{"compound": "amorphous In-Ga-Zn-O (In:Ga:Zn = 2:1:2)", "system": "metal with a share of the trapped electrons at interstitial H (charge -1; with two electrons trapped on metals)", "method": "LAK on r²SCAN geometries", "remark": "such values missed their lab check; a learned potential made the glass; some sites may ionize in a larger cell; most sites include a lasting rearrangement of the glass; most sites are probably less stable than at charge +1", "absolute ⁶⁷Zn C_Q (mean of 9 sites where that metal is Zn) [MHz]": 21.5, "smallest absolute ⁶⁷Zn NQCC (C_Q) of 9 sites with Zn in that position [MHz]": 12.3, "maximum magnitude of the ⁶⁷Zn quadrupolar coupling constant C_Q over 9 sites where that atom is Zn [MHz]": 32.4, "site-to-site variation in the absolute ⁶⁷Zn quadrupole coupling constant C_Q (1σ, 9 zinc sites) [MHz]": 6.9}
{"compound": "low-density amorphous InGaZnO4 (5.24 g/cm³)", "system": "metal atom (of those within 4 Å) whose 1s level changes most at an O vacancy (charge +2)", "method": "LAK on r²SCAN geometries", "remark": "such values missed their lab check; a learned potential made the glass; some sites aren't minima in HSE06; most sites include a lasting rearrangement of the glass", "absolute ⁶⁷Zn C_Q (mean of 20 sites where that metal is Zn) [MHz]": 40.8, "smallest absolute ⁶⁷Zn NQCC (C_Q) of 20 sites with Zn in that position [MHz]": 13.6, "maximum magnitude of the ⁶⁷Zn quadrupolar coupling constant C_Q over 20 sites where that atom is Zn [MHz]": 58.5, "site-to-site variation in the absolute ⁶⁷Zn quadrupole coupling constant C_Q (1σ, 20 zinc sites) [MHz]": 14.3, "size of the quadrupole coupling C_Q of ⁶⁷Zn (mean over the 11 sites where it's bonded to 3 O) [MHz]": 51.4, "size of the quadrupole coupling C_Q of ⁶⁷Zn (mean over the 9 sites where it's bonded to 4 O) [MHz]": 27.8}
{"compound": "amorphous In-Ga-Zn-O (In:Ga:Zn = 1:1:2)", "system": "metal with a share of the trapped electrons at interstitial H (charge -1; with two electrons trapped on metals)", "method": "LAK on r²SCAN geometries", "remark": "such values missed their lab check; a learned potential made the glass; some sites may ionize in a larger cell; some sites include a lasting rearrangement of the glass; most sites are probably less stable than at charge +1", "absolute ⁶⁷Zn C_Q (mean of 8 sites where that metal is Zn) [MHz]": 21.5, "smallest absolute ⁶⁷Zn NQCC (C_Q) of 8 sites with Zn in that position [MHz]": 12.4, "maximum magnitude of the ⁶⁷Zn quadrupolar coupling constant C_Q over 8 sites where that atom is Zn [MHz]": 30.5, "site-to-site variation in the absolute ⁶⁷Zn quadrupole coupling constant C_Q (1σ, 8 zinc sites) [MHz]": 5.8}
{"compound": "amorphous In-Ga-Zn-O (In:Ga:Zn = 5:1:3)", "system": "metal with a share of the trapped electrons at interstitial H (charge -1; with two electrons trapped on metals)", "method": "HSE06 on r²SCAN geometries", "remark": "such values missed their lab check; a learned potential made the glass; most sites may ionize in a larger cell; most sites include a lasting rearrangement of the glass; most sites are probably less stable than at charge +1", "absolute ⁶⁷Zn C_Q (mean of 5 sites where that metal is Zn) [MHz]": 21.5, "smallest absolute ⁶⁷Zn NQCC (C_Q) of 5 sites with Zn in that position [MHz]": 18.6, "maximum magnitude of the ⁶⁷Zn quadrupolar coupling constant C_Q over 5 sites where that atom is Zn [MHz]": 23.5, "site-to-site variation in the absolute ⁶⁷Zn quadrupole coupling constant C_Q (1σ, 5 zinc sites) [MHz]": 2.5}
{"compound": "amorphous In-Ga-Zn-O (In:Ga:Zn = 1:1:4)", "system": "metal with a share of the trapped electrons at an O vacancy (charge 0)", "method": "DFT (r2SCAN)", "remark": "such values missed their lab check; a learned potential made the glass", "absolute ⁶⁷Zn C_Q (mean of 13 sites where that metal is Zn) [MHz]": 21.5, "smallest absolute ⁶⁷Zn NQCC (C_Q) of 13 sites with Zn in that position [MHz]": 5.5, "maximum magnitude of the ⁶⁷Zn quadrupolar coupling constant C_Q over 13 sites where that atom is Zn [MHz]": 39.0, "site-to-site variation in the absolute ⁶⁷Zn quadrupole coupling constant C_Q (1σ, 13 zinc sites) [MHz]": 10.7}
{"compound": "amorphous In-Ga-Zn-O (In:Ga:Zn = 5:1:6)", "system": "nearest metal to an H on metal at an O vacancy holding one H (charge -1; with two electrons trapped on metals)", "method": "HSE06 on r²SCAN geometries", "remark": "such values missed their lab check; a learned potential made the glass; most sites may ionize in a larger cell; some sites include a lasting rearrangement of the glass; most sites are probably less stable than at charge +1", "absolute ⁶⁷Zn C_Q (mean of 4 sites where that metal is Zn) [MHz]": 19.4, "smallest absolute ⁶⁷Zn NQCC (C_Q) of 4 sites with Zn in that position [MHz]": 12.5, "maximum magnitude of the ⁶⁷Zn quadrupolar coupling constant C_Q over 4 sites where that atom is Zn [MHz]": 24.9, "site-to-site variation in the absolute ⁶⁷Zn quadrupole coupling constant C_Q (1σ, 4 zinc sites) [MHz]": 5.1}
{"compound": "amorphous Ga-Zn mixed oxide with a molar Ga-to-Zn ratio of 5:1", "system": "metal atom (of those within 4 Å) whose 1s level changes most at interstitial H (charge +1)", "method": "DFT (r2SCAN)", "remark": "such values missed their lab check; a learned potential made the glass; some sites include a lasting rearrangement of the glass", "absolute ⁶⁷Zn C_Q (mean of 4 sites where that metal is Zn) [MHz]": 30.4, "smallest absolute ⁶⁷Zn NQCC (C_Q) of 4 sites with Zn in that position [MHz]": 13.7, "maximum magnitude of the ⁶⁷Zn quadrupolar coupling constant C_Q over 4 sites where that atom is Zn [MHz]": 45.7, "site-to-site variation in the absolute ⁶⁷Zn quadrupole coupling constant C_Q (1σ, 4 zinc sites) [MHz]": 16.5, "site-averaged magnitude of the ⁷¹Ga NMR quadrupolar coupling C_Q (4 such Ga sites) [MHz]": 16.0, "absolute ⁷¹Ga C_Q (lowest of 4 sites where that metal is Ga) [MHz]": 10.0}
{"compound": "amorphous In-Ga-Zn-O (In:Ga:Zn = 2:1:3)", "system": "metal atom (of those within 4 Å) whose 1s level changes most at an O vacancy (charge +2)", "method": "HSE06 on r²SCAN geometries", "remark": "such values missed their lab check; a learned potential made the glass; some sites include a lasting rearrangement of the glass", "absolute ⁶⁷Zn C_Q (mean of 4 sites where that metal is Zn) [MHz]": 35.8, "smallest absolute ⁶⁷Zn NQCC (C_Q) of 4 sites with Zn in that position [MHz]": 17.6, "maximum magnitude of the ⁶⁷Zn quadrupolar coupling constant C_Q over 4 sites where that atom is Zn [MHz]": 56.2, "site-to-site variation in the absolute ⁶⁷Zn quadrupole coupling constant C_Q (1σ, 4 zinc sites) [MHz]": 15.8}